Computed values

Within rev-vdW-DF2, the band of the rock of NH2 bonded to Si (one mode per cell) at the reacting site before the step N-HfCl3* + NH3 → N-HfCl2(NH2)* + HCl (earlier: HfCl4 binds at N-H and loses Cl as HCl) on β-Si3N4(0001) with 6.0 NH2 and 6.0 NH per nm² (1.5 nm² cell) (remark: such values missed their lab check in r2SCAN+rVV10; less sure, as it couples to atoms that were held) is found to have a harmonic wavenumber of 794 cm-1.